| compound | symmetry | case | functional | remark | result |
|---|---|---|---|---|---|
| beta-silicon nitride | P6_3/m, hexagonal | carbon-on-silicon substitution paired with a titanium-on-silicon substitution (C_Si–Ti_Si), charge +1, C1 symmetry, local vibrational mode: the highest of 2, mainly a stretch of N-C | RPBE at r2SCAN's lattice | - | harm. freq. 1308 cm-1 |
| c-silicon | - | boron at a substitutional site paired with germanium at a substitutional site (B_Si–Ge_Si), charge -1, C3v symmetry, local vibrational mode: the highest of 2, 2-fold degenerate | r2SCAN | - | harm. freq. 626 cm-1; harmonic wavenumber for a supercell of 64 lattice sites with single-k-point sampling 627 cm-1; mode wavenumber in the harmonic approximation (defect B as B-10 rather than B-11) 651 cm-1 |
| a-SiO2 (4.1 OH/nm²) | - | band of the antisymmetric Si-C stretch of CH3 bonded to Si (mixed with the rock of CH3 bonded to Si; skeletal bend at Si bonded to two C, N and O; one mode per cell) at the reacting site after the step O-H* + SiMe3(NMe2) → O-SiMe2(NMe2)* + CH4, in-plane cell area of 1.5 nm² | rev-vdW-DF2 | such values missed their lab check in r2SCAN+rVV10; one small patch, and a learned potential made the glass; the product may have lower forms | harm. freq. 792 cm-1 |
| hydroxylated α-Al2O3(0001) with a bridging OH density of 15.3 nm⁻² | - | band of the O-H stretch of OH bonded to two Al and Hf (one mode per cell) at the reacting site after the step O-H* + Hf(OMe)4 → O-Hf(OMe)3* + MeOH, in-plane cell area of 1.4 nm² | PBEsol | such values missed their lab check in r2SCAN+rVV10; the product may have lower forms | harm. freq. 3582 cm-1 |
| hydroxylated m-HfO2(-111) with 2.3 terminal and 2.3 bridging OH groups per nm² | - | band of the O-H stretch of hydrogen-bonded OH bonded to two Hf (3 modes per cell), in-plane cell area of 1.3 nm² | rev-vdW-DF2 | such values missed their lab check in r2SCAN+rVV10 | ω_harm (intensity-weighted mean) 2946 cm-1 |
| (10-10) surface of AlN with one NH2 group bonded to each outermost aluminum and one hydrogen atom to each outermost nitrogen | - | band of the N-H stretch of hydrogen-bonded NH bonded to three Al (one mode per cell) at the reacting site after the step N-H* + Hf(NEtMe)4 → N-Hf(NEtMe)3* + HNEtMe, in-plane cell area of 0.9 nm² | rev-vdW-DF2 | the product may have lower forms | harm. freq. 3063 cm-1 |
| HfZrO4 | Pc | Sr on Hf's site next to interstitial H, polar orthorhombic phase, Hf and Zr in alternate (001) planes, charge -3, C1 symmetry, local vibrational mode: the 2nd highest of 3 | PBEsol at r2SCAN's lattice | - | harm. freq. 1216 cm-1 |
| 4H-silicon carbide | P6_3mc, hexagonal | carbon antisite on the silicon site paired with a silicon monovacancy (C_Si–V_Si), 4H polytype, charge -1, Cs symmetry, local vibrational mode: the 3rd highest of 3, mostly of atoms other than the defect's C, in a phonon gap | RPBE at r2SCAN's lattice | its lab check passed, but had no case like this; the ground state's spin is unsure | harm. freq. 661 cm-1 |
| wurtzite gallium(III) nitride | - | gallium monovacancy paired with a hydrogen interstitial defect (V_Ga–H_i), charge -1, C1 but nearly Cs symmetry, local vibrational mode: the highest of 4, mainly a stretch of N-H | HSE06 at r2SCAN's lattice | - | harm. freq. 3329 cm-1 |
| gaseous BFCl2 | - | name: dichlorofluoroborane | ωB97X-D3(BJ) | - | ω_1 (harmonic, 6 modes in ascending order) 267 cm-1; ω_2 (harmonic, 6 modes in ascending order) 366 cm-1; ω_3 (harmonic, 6 modes in ascending order) 529 cm-1; ω_4 (harmonic, 6 modes in ascending order) 568 cm-1; ω_5 (harmonic, 6 modes in ascending order) 1018 cm-1; ω_6 (harmonic, 6 modes in ascending order) 1339 cm-1 |
| IGZO | P2/m, monoclinic | gallium monovacancy paired with a hydrogen interstitial defect (V_Ga–H_i), Ga and Zn ordered in rows, charge -2, Cs symmetry, local vibrational mode: the 2nd highest of 3, a bend or wag of H across its bond to O | r2SCAN | - | harm. freq. 946 cm-1; ¹⁸O-labelled mode wavenumber in the harmonic approximation (label replacing one ¹⁶O at 0.98 Å from the H of the defect) 944 cm-1 |
| HfSiO4 | I41/amd | Ti on Hf's site next to interstitial H, charge +1, C1 symmetry, local vibrational mode: the 2nd highest of 4, a bend or wag of H across its bond to O | HSE06 at r2SCAN's lattice | may lie within the host's longitudinal optical band | harm. freq. 1184 cm-1 |